First-principles data

Formula & Symmetry & Functional & Effective electron mass in the a direction [mₑ] & Electron effective mass along [001] [mₑ] \\
\hline
KNb$_3$O$_8$ & Cmcm & r2SCAN meta-GGA & 0.60 & 0.91 \\